Calculated properties

- the gas-phase dissociation SiH(OMe)3⁺ → SiH(OMe)2⁺ + OCH3: ωB97M-V//ωB97X-D3(BJ) (remark: not checked against measurements) D(0 K) 1.70 eV
- gas-phase dissociation ZnMe2(NMe3)⁺ → ZnMe(NMe3) + CH3⁺: ωB97M-V//ωB97X-D3(BJ) (remark: not checked against measurements) D(0 K) 5.40 eV
- the gas-phase dissociation Ni(CO)2(CNMe)⁺ → Ni(CO)(CNMe) + CO⁺, CNMe: methyl isocyanide: ωB97M-V//ωB97X-D3(BJ) (remark: not checked against measurements; the double hybrid and the other functionals disagree) D(0 K) 8.93 eV
- the gas-phase dissociation SiH2FI⁻ → SiHFI + H⁻: ωB97M-V//ωB97X-D3(BJ) (remark: not checked against measurements) D(0 K) 3.55 eV
- the gas-phase dissociation TiF(NH2)⁻ → TiF + NH2⁻: ωB97M-V//ωB97X-D3(BJ) (remark: not checked against measurements) D(0 K) 4.03 eV
- gas-phase dissociation SiCl2(OSiMe3)⁺ → SiCl(OSiMe3)⁺ + Cl: ωB97M-V//ωB97X-D3(BJ) (remark: not checked against measurements) D(0 K) 4.56 eV
- gas-phase dissociation In(OMe)⁻ → In⁻ + OCH3: ωB97M-V//ωB97X-D3(BJ) (remark: not checked against measurements; an atom's spin-orbit lowering may be too small; more diffuse functions might bind the anion more) D(0 K) 3.22 eV
- gas-phase fragmentation [Ge(NH2)4]⁺ → [Ge(NH2)3]⁺ + NH2: ωB97M-V//ωB97X-D3(BJ) (remark: not checked against measurements) D(0 K) 1.21 eV
- gas-phase dissociation InCl2(NMe2)⁺ → InCl2⁺ + NMe2: ωB97M-V//ωB97X-D3(BJ) (remark: not checked against measurements) D(0 K) 2.46 eV
- reaction RuBr(CO)4⁺(g) → Ru(CO)4(g) + Br⁺(g): ωB97M-V//ωB97X-D3(BJ) (remark: not checked against measurements) D(0 K) 6.63 eV
- gas-phase dissociation SiMe2(NH2)⁺ → SiMe2 + NH2⁺: ωB97M-V//ωB97X-D3(BJ) (remark: not checked against measurements) D(0 K) 8.89 eV
- gas-phase dissociation SeCl(NHMe)⁺ → SeCl⁺ + NHMe: ωB97M-V//ωB97X-D3(BJ) (remark: not checked against measurements) D(0 K) 3.37 eV
- gas-phase dissociation AlH2(OMe)⁻ → AlH(OMe)⁻ + H: ωB97M-V//ωB97X-D3(BJ) (remark: not checked against measurements) D(0 K) 2.44 eV
- GeH3 neutral loss (B(GeH3)Cl2⁻ → BCl2⁻, gas phase): ωB97M-V//ωB97X-D3(BJ) (remark: not checked against measurements) D(0 K) 2.76 eV
- dissociation of VO(OH)2⁺ into VO(OH) and OH⁺ in the gas phase: ωB97M-V//ωB97X-D3(BJ) (remark: not checked against measurements; unsure, as CCSD(T) disagrees) D(0 K) 8.56 eV
- the gas-phase dissociation PtOF⁻ → PtF + O⁻: ωB97M-V//ωB97X-D3(BJ) (remark: not checked against measurements) D(0 K) 6.10 eV